{"formula": "Ba3Sr3Sb2As4", "sg": "P-62m", "xc": "HSE06", "theoretical E_gap [eV]": 0.70}
{"formula": "In2Sn3F8", "sg": "C2/c", "xc": "r²SCAN+rVV10", "hole mass 5° off the ab-plane normal [mₑ]": 1.2, "hole eff. mass (5° from a) [mₑ]": 4.1, "effective hole mass parallel to b [mₑ]": 8.6}
{"formula": "VOF", "sg": "P2₁/c", "xc": "r²SCAN+U", "electron effective mass for density of states calculations [mₑ]": 11, "effective DOS Nc (T = 300 K) [cm^-3]": 9.1e+20, "energy of the next same-spin conduction band above the lowest conduction band [eV]": 0.00, "spin splitting between the conduction band edges [eV]": 1.41, "mh* [mₑ]": 7.6, "hole density-of-states effective mass [mₑ]": 9.8}
{"formula": "Mg₂CuAu₅", "sg": "Pbam", "xc": "r2SCAN", "mean Bader charge on magnesium atoms [e]": 1.64, "mean Bader charge on copper atoms [e]": 0.23, "mean Bader charge on gold atoms [e]": -0.70}
{"formula": "SrCuZnGa", "sg": "R3m", "xc": "r2SCAN", "optical absorption per unit volume of a small spherical particle in water between 400 and 700 nm [μm²/μm³]": 27, "optical absorption per unit volume of a small spherical particle in water between 700 and 1350 nm [μm²/μm³]": 6.8}
{"formula": "Co₂ZrGe₄O₁₂", "sg": "P4/nbm", "xc": "r²SCAN+U", "per-atom electron population of the occupied Co(3d) states": 7.2, "barycentre of the filled part of the Co 3d band referenced to the valence band edge Ev [eV]": -2.52, "per-atom electron population of the occupied Zr(4d) states": 1.7, "barycentre of the filled part of the Zr 4d band referenced to the valence band edge Ev [eV]": -4.20, "per-atom electron population of the occupied Ge(4s) states": 0.5, "barycentre of the filled part of the Ge 4s band referenced to the valence band edge Ev [eV]": -8.16}
{"formula": "NiAgSn₆", "sg": "R3̄", "xc": "r2SCAN", "mean Bader atomic volume of nickel [Å³]": 15.6, "mean Bader atomic volume of silver [Å³]": 22.7, "mean Bader atomic volume of tin [Å³]": 25.9}
{"formula": "CsIOF₄", "sg": "Pnma", "xc": "r2SCAN", "effective hole mass parallel to b [mₑ]": 9.3, "a-axis hole effective mass [mₑ]": 20}